When the reaction O-H* + O-Hf(OH)3* → (O)2Hf(OH)2* + H2O (condensation; following O-H* + HfCl4 → O-HfCl3* + HCl and then O-HfCl3* + H2O → O-HfCl2(OH)* + HCl and then O-HfCl2(OH)* + H2O → O-HfCl(OH)2* + HCl and then O-HfCl(OH)2* + H2O → O-Hf(OH)3* + HCl; the grafted Hf is bonded to one O and two OH of the surface) on hydroxylated α-Al2O3 substrate, (0001) face, bridging OH site density 15.3 nm⁻² (1.37 nm² surface cell) is calculated with transition-state theory on HSE06-D3(BJ)//r2SCAN+rVV10 (remark: not checked against measurements; the products lie above the transition state), the log10 of k in 1/s for the activated step at a temperature of 100 °C is 5.4, the log10 of k in 1/s for the activated step at a temperature of 200 °C is 7.0, the log10 of k in 1/s for the activated step at a temperature of 300 °C is 8.1 and the log10 of k in 1/s for the activated step at a temperature of 400 °C is 8.8.
When the etch step (*O)3Si(OH) + HF(g) → (*O)2SiF(OH) + *OH (HF breaking the Si-O back bond) on amorphous SiO2 with 1.4 free OH per nm² (at the Si that starts bonded to O at 1.62, O at 1.64, O at 1.64 and O at 1.66 Å, whose 1.64 Å bond breaks, 1.45 nm² cell) is calculated with transition-state theory on rev-vdW-DF2//r2SCAN+rVV10 (remark: r2SCAN+rVV10 missed its lab check on barriers; a lower adsorbed state, with the proton already passed, may exist; one patch of a glass that a learned potential made; one site of one small amorphous model; the surface is metastable, as it has a lower form), the log10 of the rate constant in s⁻¹ for reaction from the adsorbed state at 25 °C is -5.3, the log10 of the rate constant in s⁻¹ for reaction from the adsorbed state at 250 °C is 2.0 and the log10 of the rate constant in s⁻¹ for reaction from the adsorbed state at 600 °C is 5.9.
We ran transition-state theory on r2SCAN+rVV10 on the etch step *HfF5 + *O + HF(g) + HF(g) → *HfF5-F + *O-H + HF(g) (HF splitting its H-F bond over HfF5 and O, with a second HF as the proton's relay) on am-HfO2 with 6.7 F per nm² of surface (at a site where one Hf atom starts bonded to F at 1.89, F at 2.06, F at 2.09, F at 2.15, F at 2.16, O at 1.96 Å, 1.19 nm² cell) (remark: not checked against measurements; one patch of a glass that a learned potential made; one site of one small amorphous model; the barrier may be largely the molecule's release from another site; the products lie above the transition state; the surface is metastable, as it has a lower form) and found that its log10 of the rate constant (s⁻¹) from the adsorbed state at 25 °C is 5.1, its log10 of the rate constant (s⁻¹) from the adsorbed state at 250 °C is 8.7 and its log10 of the rate constant (s⁻¹) from the adsorbed state at 600 °C is 10.7.
We ran transition-state theory on r2SCAN+rVV10 on the etch step (*Si)2(*SiH)SiH + HF(g) + H2O(g) → (*Si)2SiHF + *SiH2 + H2O(g) (HF breaking the Si-Si dimer bond, with H2O as the proton's relay) on Si(100)-(2×1):H with one H on each dimer atom (1.18 nm² surface cell) (remark: this method missed its lab check on barriers) and found that its log10 of the rate constant (s⁻¹) from the adsorbed state at 25 °C is -9.6, its log10 of the rate constant (s⁻¹) from the adsorbed state at 250 °C is -0.9 and its log10 of the rate constant (s⁻¹) from the adsorbed state at 600 °C is 3.6.
When the reaction In (adatom) + Al (top layer) → In (top layer) + Al (adatom) (an adatom's exchange into the top layer) on clean AlN(11-20) (1.07 nm² cell) is calculated with transition-state theory on RPBE//r2SCAN+rVV10 (remark: not checked against measurements), the lg(k/s⁻¹), intermediate → TS, at 1100 °C is 1.1, the lg(k/s⁻¹), intermediate → TS, at 1350 °C is 3.0 and the lg(k/s⁻¹), intermediate → TS, at 1600 °C is 4.3.
We ran transition-state theory on HSE06-D3(BJ)//r2SCAN+rVV10 on the reaction Si-H* + AlMe3 → Si-AlMe2* + CH4 (ligand exchange on a hydrogen-ended surface) on H:Si0.5Ge0.5(100)-2×1 (two H per dimer, one on each atom) (1.22 nm² surface cell) (remark: not checked against measurements; one random arrangement of the alloy) and found that its log10 of the rate constant in s⁻¹ from the adsorbed state at 300 °C is 4.3 and its log10 of the rate constant in s⁻¹ from the adsorbed state at 400 °C is 5.5.
When the reaction Si4H10(g) → Si2H5* + Si2H5* (dissociative adsorption) at two bonded surface atoms (bare Ge and bare Ge) on hydrogen-passivated germanium (110) surface outside the reaction site (1.36 nm² surface cell) is calculated with transition-state theory on r2SCAN+rVV10 (remark: this method missed its lab check on barriers), the log10 of the rate constant in s⁻¹ from the adsorbed state at 300 °C is 5.8, the log10 of the rate constant in s⁻¹ from the adsorbed state at 400 °C is 6.8 and the log10 of the rate constant in s⁻¹ from the adsorbed state at 500 °C is 7.6.
When the reaction PH3(g) → PH2* + H* (dissociative adsorption) at two neighbouring atoms of a step's edge (bare Si and bare Si) on H-covered 4H-SiC(000-1) with bilayer steps, apart from the reacting sites (2.62 nm² surface cell) is calculated with transition-state theory on rev-vdW-DF2//r2SCAN+rVV10 (remark: r2SCAN+rVV10 missed its lab check on barriers; a barrierless path may exist; a spin crossing wasn't calculated), the log10 of the rate constant in s⁻¹ from the adsorbed state at 1100 °C is 12.4, the log10 of the rate constant in s⁻¹ from the adsorbed state at 1350 °C is 12.5 and the log10 of the rate constant in s⁻¹ from the adsorbed state at 1600 °C is 12.6.
When the reaction H* + H* → H2(g) (recombinative desorption) at neighbouring atoms of two dimers in one row (Si-H and Si-H) on otherwise clean Si(001)-(2×1) with one subsurface Ga atom directly below the reaction site (2.36 nm² surface cell) is calculated with transition-state theory on HSE06-D3(BJ)//r2SCAN+rVV10 (remark: r2SCAN+rVV10 missed its lab check on barriers; a bare dimer is flat rather than buckled in some state), the log10 of k in 1/s for the activated step at a temperature of 400 °C is -1.4, the log10 of k in 1/s for the activated step at a temperature of 600 °C is 2.2, the log10 of k in 1/s for the activated step at a temperature of 800 °C is 4.5 and the log10 of k in 1/s for the activated step at a temperature of 1000 °C is 6.1.
We ran transition-state theory on r2SCAN+rVV10 on the reaction N2H4 → NHNH2* + H* (dissociative adsorption) on 0.5 ML O/Mo(110) in the (2×1) phase with O in threefold hollows (1.12 nm² surface cell) (remark: this method missed its lab check on barriers) and found that its log10 of the rate constant in s⁻¹ from the adsorbed state at 100 °C is 6.3, its log10 of the rate constant in s⁻¹ from the adsorbed state at 200 °C is 7.7, its log10 of the rate constant in s⁻¹ from the adsorbed state at 300 °C is 8.6 and its log10 of the rate constant in s⁻¹ from the adsorbed state at 400 °C is 9.3.
When the etch step *Al + *F → AlF(g) (the Al is an adatom, and takes F from the terrace) on NiAl(110) with 1.1 F per nm² on the terrace (0.92 nm² surface cell) is calculated with transition-state theory on r2SCAN+rVV10 (remark: not checked against measurements; another form of the site takes a further ligand with no barrier; the products lie above the transition state), the log10 of the rate constant of the barrier-crossing step at 25 °C, with k in s⁻¹ is 11.0, the log10 of the rate constant of the barrier-crossing step at 250 °C, with k in s⁻¹ is 11.6 and the log10 of the rate constant of the barrier-crossing step at 600 °C, with k in s⁻¹ is 11.9.
When the reaction MoCl5 → MoCl4* + Cl* (dissociative adsorption) on clean (111) surface of Al (1.10 nm² surface cell) is calculated with transition-state theory on r2SCAN+rVV10 (remark: this method missed its lab check on barriers), the log10 of the rate constant in s⁻¹ from the adsorbed state at 100 °C is 10.3, the log10 of the rate constant in s⁻¹ from the adsorbed state at 200 °C is 10.9, the log10 of the rate constant in s⁻¹ from the adsorbed state at 300 °C is 11.2 and the log10 of the rate constant in s⁻¹ from the adsorbed state at 400 °C is 11.4.